DFT results

## LaWB4 in Pbam
DFT-r2SCAN results
mean atomic volume: 12 Å3/atom

## PbSn3(PO4)4 in P21
DFT-PBEsol results
mean atomic volume: 13 Å3/atom

## LiInSeS in Pna21
r²SCAN+rVV10 results
mean atomic volume: 24 Å3/atom

## KSr3N6 in P4/nmm
r²SCAN+rVV10 results
mean atomic volume: 19 Å3/atom

## FeRuP in P-62m
DFT-r2SCAN results
mean atomic volume: 12 Å3/atom

## Sc5BiSb4 in P63/mmc
r²SCAN+rVV10 results
mean atomic volume: 26 Å3/atom

## NaSnP in P-3m1
r²SCAN+rVV10 results
mean atomic volume: 25 Å3/atom

## Na2Ca2SiTe in R-3m
r²SCAN+rVV10 results
mean atomic volume: 31 Å3/atom